Computed values

## Sr2AgCuS2F2 in P-4m2, no. 115
HSE06 hybrid DFT results
mean atomic volume: 18.1 Å3/atom